## ZnMgO$_2$ (space group Cm, no. 8), -2.4% uniaxial strain along [010]
HSE06@PBE results
calculated band gap: 3.58 eV
lab value: Mg0.5Zn0.5O (alloy): band gap = 4.5 eV (film, metastable solid solution)

## GeSi$_3$O$_8$ (space group C2, no. 5)
HSE06@PBE results
calculated minimum direct band gap: 6.739 eV